When BiSnSbS4 [R3m, No. 160] is calculated with rSCAN (remark: doubtful: it includes the strain energy of another functional's geometry), the ΔE_f is -0.34 eV atom⁻¹.

When ScGaO3 [R3m, No. 160] is calculated with GGA-PBE, the calculated lowest direct band-gap energy E_dir is 1.941 eV.

When AlIn2P2Sb [Imm2, No. 44] (-1% uniaxial strain along [001]) is calculated with PET-MAD-S 1.6+D3(BJ) (machine-learned potential), the volume is 26.3 Å³ per atom.

We ran WC on an atomically thin sheet of ordered Hf0.5Zr0.5S2 and found that its electron affinity χ is 5.38 eV.

We ran MS2 on an atomically thin sheet of WSSe (-1.5% biaxial strain in its plane) (remark: doubtful) and found that its valence band maximum below the vacuum level is 5.85 eV.

When ordered CoGe0.5Si0.5 [P4/mmm, No. 123] is calculated with GGA-PBEsol, the ΔE_f is -0.28 eV atom⁻¹.

When GaInNAs [I212121, No. 24] is calculated with PBE+D3(BJ), the Hill-averaged shear modulus G_H is 38.26 GPa, the Hill-averaged Young's modulus is 99.92 GPa, the Poisson's ratio (Voigt–Reuss–Hill average) is 0.306, the H_V (empirical estimate) is 5.777 GPa, the polycrystalline longitudinal sound velocity is 4.818 km/s and the speed of sound (shear waves, polycrystal) is 2.548 km/s.

When ordered Ta0.5Nb0.5N [Imm2, No. 44] is calculated with SevenNet-l3i5+D3(BJ) (machine-learned potential), the ΔE_f is -1.11 eV atom⁻¹.